Computed values

[r²SCAN] InGaZnO4 (amorphous, low density, 5.24 g/cm³), In atom (bonded to 6 O; 3.52 Å from the defect) at an O vacancy (charge 0; the missing O was bonded to 1 In, 1 Ga and 1 Zn; nearest metals Ga at 1.4 Å, Zn at 1.8 Å, In at 2.2 Å, Zn at 3.0 Å and In at 3.5 Å) (remark: such values missed their lab check, which had only other elements; a learned potential made the glass; the sign means little, as η is near 1): ¹¹⁵In quadrupolar coupling constant C_Q = 186 MHz, ηQ = 0.97
[rev-vdW-DF2] decomposition of the PH adsorbate to H and P adatoms on silicon-terminated NiSi2(111) (remark: not checked against measurements): ΔE_rxn (species adsorbed separately) = -0.51 eV
[r2SCAN+SOC + Boltzmann transport with a constant mean free path] BaPt2Cd4 (P4_2/mnm, no. 136), r2SCAN structure (remark: not checked against measurements): three-axis average of the transverse orbital MR at a field-mean free path product of 100 T nm = 5.3 %, three-axis average of the transverse orbital MR at a field-mean free path product of 1000 T nm = 110 %, orbital Δρ∥/ρ0 averaged over three axes at Bℓ = 100 T·nm = 1.0 %, orbital Δρ∥/ρ0 averaged over three axes at Bℓ = 1000 T·nm = 18 %
[r2SCAN+rVV10] slab model of the orthorhombic Pca21 ZrO2 (001) surface (free-standing, 6 cation layers), polar axis c, with 1 HF taken up on each face per 27 Å² cell, faces named by its polarization as cut (remark: not checked against measurements): E_rel of the parent crystal (reference: bulk monoclinic P21/c) = 34.8 meV per cation